Relaxed structures from a DFT study of interstitial Li at the Lomer edge dislocation in Ge (Fd-3m)

They can include metastable forms and reference structures, such as a clean host or a free molecule. Learned potentials proposed many of the starting structures, and made any amorphous part.

The defect in the dipole's cell (Ge560Li, charge +1), relaxed in r2SCAN:
561
Lattice="19.962 -20.1924 -2.0262 19.9653 20.1924 1.9898 0 0 16.0607" pbc="T T T"
Ge 20.053 -18.035 -0.019
Ge 22.156 -16.59 -0.022
Ge 18.181 -16.543 -0.018
Ge 20.488 -12.27 -0.019
Ge 24.499 -12.272 -0.024
Ge 16.585 -12.21 -0.015
Ge 12.658 -12.084 -0.013
Ge 10.644 -10.762 -0.011
Ge 14.661 -10.763 -0.015
Ge 18.558 -10.792 -0.017
Ge 22.498 -10.821 -0.023
Ge 26.568 -10.849 -0.027
Ge 8.647 -6.773 -0.009
Ge 12.641 -6.772 -0.013
Ge 16.515 -6.609 -0.015
Ge 20.388 -6.493 -0.02
Ge 24.419 -6.456 -0.025
Ge 28.554 -6.315 -0.029
Ge 32.664 -6.315 -0.031
Ge 10.643 -5.475 -0.011
Ge 6.784 -5.265 -0.009
Ge 14.505 -5.265 -0.013
Ge 18.351 -5.058 -0.018
Ge 22.329 -5.036 -0.023
Ge 26.395 -4.965 -0.035
Ge 34.821 -4.965 -0.042
Ge 30.608 -4.786 -0.048
Ge 9.399 -1.312 -0.011
Ge 11.89 -1.312 -0.011
Ge 5.639 -0.823 -0.005
Ge 15.649 -0.822 -0.017
Ge 1.611 -0.747 -0.004
Ge 19.679 -0.747 -0.019
Ge 23.714 -0.696 -0.025
Ge 37.504 -0.695 -0.039
Ge 27.805 -0.551 -0.035
Ge 33.413 -0.551 -0.041
Ge 19.691 -19.442 1.99
Ge 22.335 -15.157 1.987
Ge 18.358 -15.129 1.991
Ge 20.396 -13.696 1.988
Ge 24.425 -13.738 1.983
Ge 16.52 -13.579 1.993
Ge 10.644 -9.426 1.997
Ge 14.66 -9.424 1.993
Ge 18.557 -9.399 1.991
Ge 22.496 -9.369 1.985
Ge 26.567 -9.346 1.981
Ge 30.608 -9.339 1.978
Ge 8.631 -8.103 1.998
Ge 12.656 -8.102 1.995
Ge 16.585 -7.979 1.993
Ge 20.485 -7.92 1.988
Ge 24.498 -7.921 1.983
Ge 28.582 -7.832 1.98
Ge 10.644 -4.174 1.997
Ge 6.872 -3.905 1.999
Ge 14.418 -3.905 1.995
Ge 18.166 -3.642 1.989
Ge 22.142 -3.605 1.986
Ge 26.229 -3.52 1.981
Ge 34.989 -3.52 1.975
Ge 30.61 -3.283 1.979
Ge 8.873 -2.598 1.997
Ge 12.416 -2.6 1.996
Ge 5.195 -2.219 2.002
Ge 16.093 -2.218 1.992
Ge 20.04 -2.154 1.989
Ge 24.051 -2.108 1.986
Ge 37.165 -2.108 1.971
Ge 28.181 -1.981 1.982
Ge 33.035 -1.981 1.976
Li 30.602 -0.364 1.968
Ge 8.276 1.97 2
Ge 13.014 1.97 1.994
Ge 4.108 2.112 2.004
Ge 17.182 2.113 1.99
Ge 21.2 2.157 1.986
Ge 25.143 2.228 1.985
Ge 36.075 2.229 1.974
Ge 28.83 2.621 1.978
Ge 32.389 2.619 1.977
Ge 10.644 3.24 1.997
Ge 6.305 3.496 2
Ge 14.983 3.496 1.994
Ge 19.095 3.603 1.99
Ge 23.071 3.649 1.987
Ge 26.818 3.914 1.98
Ge 34.398 3.914 1.976
Ge 30.61 4.184 1.978
Ge 8.62 7.826 1.998
Ge 12.672 7.826 1.996
Ge 16.754 7.92 1.992
Ge 20.766 7.922 1.987
Ge 24.668 7.982 1.983
Ge 28.597 8.107 1.98
Ge 10.645 9.333 1.996
Ge 14.684 9.343 1.994
Ge 18.754 9.371 1.991
Ge 22.695 9.401 1.984
Ge 26.591 9.428 1.982
Ge 24.739 13.583 1.982
Ge 16.836 13.735 1.992
Ge 20.865 13.699 1.988
Ge 22.902 15.134 1.986
Ge 18.924 15.157 1.988
Ge 20.052 -18.035 3.998
Ge 22.156 -16.59 3.994
Ge 18.177 -16.546 3.998
Ge 20.488 -12.27 3.997
Ge 24.499 -12.272 3.991
Ge 16.585 -12.21 4.001
Ge 12.657 -12.085 4.003
Ge 10.644 -10.762 4.004
Ge 14.661 -10.763 4.001
Ge 18.558 -10.792 3.999
Ge 22.498 -10.821 3.993
Ge 26.568 -10.849 3.989
Ge 8.647 -6.774 4.006
Ge 12.641 -6.772 4.003
Ge 16.515 -6.609 4.001
Ge 20.388 -6.494 3.996
Ge 24.42 -6.456 3.992
Ge 28.553 -6.315 3.988
Ge 32.664 -6.315 3.985
Ge 10.643 -5.475 4.004
Ge 6.784 -5.265 4.006
Ge 14.505 -5.265 4.003
Ge 18.351 -5.057 3.998
Ge 22.329 -5.036 3.995
Ge 26.395 -4.964 3.998
Ge 34.821 -4.964 3.992
Ge 30.608 -4.787 4.006
Ge 9.399 -1.312 4.005
Ge 11.89 -1.312 4.004
Ge 5.639 -0.823 4.01
Ge 15.649 -0.822 3.999
Ge 1.611 -0.747 4.013
Ge 19.679 -0.747 3.997
Ge 23.714 -0.696 3.997
Ge 37.504 -0.694 3.982
Ge 27.806 -0.552 3.999
Ge 33.413 -0.552 3.992
Ge 7.866 0.555 4.008
Ge 13.421 0.556 4.001
Ge 3.764 0.695 4.012
Ge 17.523 0.696 3.997
Ge 21.56 0.75 3.994
Ge 25.579 0.832 3.991
Ge 35.639 0.834 3.98
Ge 29.344 1.331 3.996
Ge 31.875 1.331 3.995
Ge 10.645 4.775 4.005
Ge 6.436 4.958 4.008
Ge 14.854 4.957 4.001
Ge 18.918 5.036 3.997
Ge 22.896 5.063 3.995
Ge 26.746 5.272 3.99
Ge 34.472 5.272 3.986
Ge 30.61 5.485 3.986
Ge 8.593 6.308 4.006
Ge 12.695 6.307 4.003
Ge 16.826 6.453 4
Ge 20.857 6.496 3.996
Ge 24.732 6.613 3.991
Ge 28.61 6.778 3.988
Ge 32.609 6.779 3.985
Ge 14.688 10.846 4.002
Ge 18.758 10.822 3.999
Ge 22.697 10.795 3.992
Ge 26.593 10.767 3.99
Ge 24.669 12.213 3.99
Ge 16.755 12.27 4
Ge 20.767 12.273 3.995
Ge 12.672 12.36 4.003
Ge 19.112 16.588 3.998
Ge 23.089 16.55 3.994
Ge 21.213 18.038 3.994
Ge 19.689 -19.444 6.005
Ge 22.335 -15.157 6.002
Ge 18.357 -15.13 6.006
Ge 20.395 -13.697 6.003
Ge 24.425 -13.738 5.998
Ge 16.518 -13.582 6.007
Ge 10.644 -9.427 6.012
Ge 14.66 -9.424 6.009
Ge 18.556 -9.399 6.007
Ge 22.496 -9.369 6
Ge 26.567 -9.345 5.997
Ge 30.608 -9.337 5.994
Ge 8.631 -8.103 6.014
Ge 12.656 -8.102 6.01
Ge 16.585 -7.979 6.008
Ge 20.485 -7.92 6.004
Ge 24.498 -7.921 6
Ge 28.581 -7.83 5.998
Ge 10.644 -4.174 6.012
Ge 6.872 -3.905 6.014
Ge 14.418 -3.905 6.01
Ge 18.167 -3.641 6.004
Ge 22.147 -3.602 6.002
Ge 26.261 -3.494 5.999
Ge 34.958 -3.495 5.993
Ge 30.61 -3.236 6
Ge 8.873 -2.598 6.012
Ge 12.416 -2.6 6.012
Ge 5.195 -2.219 6.018
Ge 16.094 -2.218 6.007
Ge 20.043 -2.154 6.005
Ge 24.062 -2.112 6.003
Ge 37.155 -2.111 5.989
Ge 28.235 -1.974 6.002
Ge 32.982 -1.974 5.995
Ge 8.276 1.97 6.016
Ge 13.014 1.97 6.009
Ge 4.108 2.112 6.02
Ge 17.182 2.113 6.005
Ge 21.201 2.157 6.003
Ge 25.147 2.221 6.004
Ge 36.071 2.223 5.993
Ge 28.838 2.612 6.017
Ge 32.38 2.61 6.016
Ge 10.644 3.239 6.012
Ge 6.305 3.496 6.016
Ge 14.983 3.496 6.009
Ge 19.096 3.602 6.005
Ge 23.075 3.645 6.002
Ge 26.825 3.905 5.994
Ge 34.391 3.906 5.99
Ge 30.61 4.183 5.993
Ge 8.62 7.826 6.014
Ge 12.672 7.826 6.011
Ge 16.754 7.92 6.008
Ge 20.766 7.922 6.003
Ge 24.668 7.983 5.999
Ge 28.597 8.106 5.997
Ge 10.645 9.333 6.013
Ge 14.684 9.343 6.01
Ge 18.755 9.37 6.007
Ge 22.695 9.401 6
Ge 26.592 9.427 5.997
Ge 24.739 13.583 5.998
Ge 16.836 13.736 6.009
Ge 20.865 13.699 6.004
Ge 22.902 15.134 6.001
Ge 18.924 15.157 6.006
Ge 20.051 -18.035 8.011
Ge 22.155 -16.591 8.009
Ge 18.174 -16.549 8.012
Ge 20.488 -12.27 8.011
Ge 24.499 -12.272 8.006
Ge 16.584 -12.212 8.015
Ge 12.657 -12.086 8.017
Ge 10.644 -10.764 8.019
Ge 14.661 -10.764 8.016
Ge 18.557 -10.794 8.014
Ge 22.498 -10.821 8.008
Ge 26.568 -10.849 8.005
Ge 8.647 -6.773 8.021
Ge 12.641 -6.772 8.018
Ge 16.516 -6.609 8.016
Ge 20.389 -6.492 8.01
Ge 24.422 -6.453 8.006
Ge 28.555 -6.308 8.003
Ge 32.662 -6.308 8
Ge 10.643 -5.474 8.019
Ge 6.784 -5.265 8.021
Ge 14.505 -5.265 8.018
Ge 18.351 -5.057 8.013
Ge 22.33 -5.035 8.01
Ge 26.396 -4.958 8.006
Ge 34.82 -4.959 7.999
Ge 30.608 -4.778 8.005
Ge 9.399 -1.312 8.02
Ge 11.89 -1.312 8.019
Ge 5.639 -0.822 8.025
Ge 15.649 -0.821 8.014
Ge 1.609 -0.747 8.028
Ge 19.68 -0.747 8.012
Ge 23.719 -0.694 8.01
Ge 37.499 -0.693 7.995
Ge 27.821 -0.556 8.007
Ge 33.398 -0.555 8
Ge 7.866 0.555 8.023
Ge 13.422 0.555 8.016
Ge 3.764 0.694 8.027
Ge 17.524 0.695 8.012
Ge 21.563 0.748 8.01
Ge 25.594 0.822 8.009
Ge 35.625 0.823 7.997
Ge 29.364 1.302 8.009
Ge 31.855 1.302 8.008
Ge 10.645 4.775 8.02
Ge 6.436 4.958 8.024
Ge 14.855 4.957 8.017
Ge 18.919 5.036 8.012
Ge 22.897 5.061 8.01
Ge 26.747 5.267 8.004
Ge 34.471 5.267 8
Ge 30.61 5.48 8.005
Ge 8.593 6.308 8.022
Ge 12.696 6.307 8.019
Ge 16.826 6.453 8.016
Ge 20.858 6.495 8.011
Ge 24.734 6.61 8.005
Ge 28.61 6.774 8.003
Ge 32.608 6.776 7.999
Ge 14.687 10.847 8.018
Ge 18.758 10.822 8.014
Ge 22.697 10.794 8.008
Ge 26.593 10.767 8.005
Ge 24.669 12.213 8.006
Ge 16.755 12.27 8.017
Ge 20.768 12.272 8.011
Ge 12.672 12.362 8.022
Ge 19.108 16.591 8.013
Ge 23.088 16.551 8.01
Ge 21.211 18.038 8.01
Ge 19.689 -19.444 10.019
Ge 22.335 -15.157 10.016
Ge 18.357 -15.131 10.019
Ge 20.395 -13.698 10.017
Ge 24.425 -13.738 10.013
Ge 16.518 -13.582 10.024
Ge 10.644 -9.427 10.026
Ge 14.66 -9.424 10.023
Ge 18.557 -9.399 10.021
Ge 22.497 -9.368 10.015
Ge 26.568 -9.344 10.011
Ge 30.608 -9.335 10.009
Ge 8.631 -8.103 10.028
Ge 12.656 -8.102 10.025
Ge 16.585 -7.979 10.023
Ge 20.485 -7.92 10.018
Ge 24.499 -7.919 10.013
Ge 28.582 -7.828 10.01
Ge 10.644 -4.174 10.027
Ge 6.872 -3.905 10.029
Ge 14.418 -3.905 10.025
Ge 18.167 -3.641 10.019
Ge 22.148 -3.601 10.016
Ge 26.263 -3.495 10.012
Ge 34.956 -3.496 10.005
Ge 30.61 -3.237 10.009
Ge 8.872 -2.598 10.027
Ge 12.416 -2.6 10.027
Ge 5.194 -2.219 10.033
Ge 16.094 -2.218 10.022
Ge 20.043 -2.155 10.019
Ge 24.063 -2.113 10.016
Ge 37.153 -2.112 10.001
Ge 28.235 -1.974 10.012
Ge 32.983 -1.974 10.006
Ge 8.275 1.97 10.031
Ge 13.014 1.97 10.024
Ge 4.108 2.112 10.035
Ge 17.183 2.113 10.02
Ge 21.202 2.156 10.017
Ge 25.151 2.221 10.014
Ge 36.067 2.222 10.004
Ge 28.834 2.603 10.008
Ge 32.384 2.601 10.007
Ge 10.644 3.239 10.027
Ge 6.304 3.496 10.031
Ge 14.984 3.495 10.024
Ge 19.097 3.602 10.02
Ge 23.078 3.643 10.017
Ge 26.83 3.904 10.011
Ge 34.387 3.905 10.007
Ge 30.609 4.172 10.009
Ge 8.62 7.827 10.029
Ge 12.672 7.826 10.026
Ge 16.754 7.92 10.023
Ge 20.766 7.922 10.018
Ge 24.669 7.98 10.013
Ge 28.597 8.105 10.01
Ge 10.645 9.334 10.028
Ge 14.684 9.343 10.025
Ge 18.755 9.37 10.022
Ge 22.696 9.399 10.015
Ge 26.592 9.427 10.012
Ge 24.739 13.583 10.013
Ge 16.833 13.739 10.023
Ge 20.864 13.7 10.019
Ge 22.902 15.134 10.016
Ge 18.923 15.158 10.02
Ge 20.052 -18.035 12.026
Ge 22.156 -16.59 12.023
Ge 18.177 -16.546 12.026
Ge 20.488 -12.27 12.025
Ge 24.499 -12.271 12.021
Ge 16.585 -12.21 12.029
Ge 12.657 -12.085 12.031
Ge 10.644 -10.762 12.034
Ge 14.661 -10.763 12.031
Ge 18.558 -10.792 12.028
Ge 22.498 -10.821 12.022
Ge 26.568 -10.849 12.018
Ge 8.647 -6.773 12.036
Ge 12.641 -6.772 12.032
Ge 16.516 -6.609 12.031
Ge 20.389 -6.493 12.025
Ge 24.423 -6.452 12.021
Ge 28.555 -6.308 12.017
Ge 32.662 -6.308 12.015
Ge 10.643 -5.475 12.034
Ge 6.784 -5.265 12.036
Ge 14.505 -5.265 12.033
Ge 18.351 -5.057 12.027
Ge 22.33 -5.035 12.024
Ge 26.396 -4.958 12.019
Ge 34.82 -4.959 12.012
Ge 30.608 -4.778 12.013
Ge 9.399 -1.312 12.035
Ge 11.89 -1.312 12.034
Ge 5.639 -0.822 12.04
Ge 15.649 -0.821 12.029
Ge 1.609 -0.747 12.042
Ge 19.68 -0.747 12.027
Ge 23.719 -0.694 12.022
Ge 37.5 -0.693 12.008
Ge 27.82 -0.556 12.018
Ge 33.398 -0.556 12.011
Ge 7.866 0.555 12.038
Ge 13.422 0.555 12.031
Ge 3.764 0.694 12.042
Ge 17.524 0.695 12.027
Ge 21.563 0.748 12.024
Ge 25.594 0.822 12.02
Ge 35.625 0.823 12.009
Ge 29.363 1.302 12.007
Ge 31.855 1.302 12.007
Ge 10.645 4.775 12.035
Ge 6.436 4.958 12.038
Ge 14.855 4.957 12.031
Ge 18.919 5.036 12.027
Ge 22.897 5.061 12.023
Ge 26.747 5.267 12.018
Ge 34.471 5.266 12.014
Ge 30.61 5.48 12.012
Ge 8.593 6.308 12.036
Ge 12.696 6.307 12.034
Ge 16.826 6.453 12.03
Ge 20.858 6.495 12.026
Ge 24.734 6.61 12.021
Ge 28.61 6.774 12.018
Ge 32.609 6.776 12.014
Ge 14.687 10.848 12.032
Ge 18.757 10.823 12.029
Ge 22.697 10.795 12.022
Ge 26.593 10.767 12.019
Ge 24.669 12.213 12.02
Ge 16.755 12.273 12.03
Ge 20.767 12.273 12.025
Ge 12.672 12.364 12.034
Ge 19.107 16.592 12.028
Ge 23.087 16.551 12.025
Ge 21.21 18.037 12.025
Ge 19.691 -19.442 14.034
Ge 22.335 -15.157 14.031
Ge 18.358 -15.129 14.034
Ge 20.396 -13.696 14.032
Ge 24.425 -13.738 14.028
Ge 16.52 -13.579 14.037
Ge 10.644 -9.426 14.042
Ge 14.66 -9.424 14.038
Ge 18.556 -9.399 14.036
Ge 22.496 -9.369 14.03
Ge 26.567 -9.345 14.026
Ge 30.608 -9.337 14.023
Ge 8.631 -8.103 14.044
Ge 12.656 -8.102 14.04
Ge 16.585 -7.979 14.038
Ge 20.485 -7.92 14.033
Ge 24.498 -7.922 14.027
Ge 28.581 -7.83 14.022
Ge 10.644 -4.174 14.042
Ge 6.872 -3.905 14.044
Ge 14.418 -3.905 14.04
Ge 18.167 -3.641 14.034
Ge 22.147 -3.602 14.031
Ge 26.261 -3.494 14.025
Ge 34.957 -3.494 14.019
Ge 30.61 -3.236 14.018
Ge 8.872 -2.599 14.042
Ge 12.416 -2.6 14.042
Ge 5.195 -2.219 14.048
Ge 16.094 -2.218 14.037
Ge 20.043 -2.154 14.034
Ge 24.062 -2.112 14.029
Ge 37.155 -2.111 14.014
Ge 28.235 -1.973 14.023
Ge 32.982 -1.973 14.016
Ge 8.276 1.97 14.046
Ge 13.014 1.97 14.039
Ge 4.108 2.112 14.05
Ge 17.182 2.113 14.035
Ge 21.201 2.156 14.031
Ge 25.147 2.221 14.025
Ge 36.071 2.223 14.014
Ge 28.838 2.613 13.999
Ge 32.38 2.611 13.998
Ge 10.644 3.239 14.042
Ge 6.305 3.496 14.046
Ge 14.983 3.496 14.039
Ge 19.096 3.602 14.035
Ge 23.075 3.645 14.031
Ge 26.825 3.905 14.028
Ge 34.392 3.905 14.024
Ge 30.61 4.184 14.024
Ge 8.62 7.827 14.044
Ge 12.671 7.826 14.041
Ge 16.754 7.92 14.038
Ge 20.766 7.922 14.032
Ge 24.667 7.983 14.027
Ge 28.597 8.107 14.024
Ge 10.645 9.334 14.042
Ge 14.684 9.343 14.039
Ge 18.754 9.371 14.036
Ge 22.694 9.401 14.029
Ge 26.592 9.428 14.027
Ge 24.739 13.583 14.028
Ge 16.833 13.739 14.038
Ge 20.864 13.7 14.034
Ge 22.902 15.134 14.031
Ge 18.923 15.158 14.034
Ge 13.421 0.555 16.046
Ge 17.524 0.696 16.043
Ge 21.561 0.75 16.039
Ge 25.578 0.833 16.039
Ge 35.64 0.834 16.027
Ge 29.343 1.333 16.019
Ge 31.874 1.332 16.018
Ge 10.645 4.775 16.05
Ge 14.854 4.957 16.047
Ge 18.918 5.036 16.042
Ge 22.896 5.063 16.037
Ge 26.746 5.272 16.032
Ge 34.473 5.272 16.028
Ge 30.61 5.485 16.031
Ge 12.695 6.307 16.048
Ge 16.826 6.454 16.045
Ge 20.857 6.496 16.041
Ge 24.732 6.613 16.034
Ge 28.61 6.778 16.033
Ge 32.609 6.779 16.029
Ge 14.687 10.847 16.047
Ge 18.758 10.822 16.044
Ge 22.697 10.795 16.037
Ge 26.593 10.767 16.035
Ge 24.669 12.213 16.036
Ge 16.756 12.27 16.044
Ge 20.767 12.272 16.04
Ge 12.672 12.362 16.046
Ge 19.108 16.591 16.042
Ge 23.087 16.551 16.039
Ge 21.211 18.038 16.039
Ge 7.866 0.555 16.053
Ge 3.764 0.695 16.057
Ge 6.436 4.958 16.053
Ge 8.593 6.308 16.051
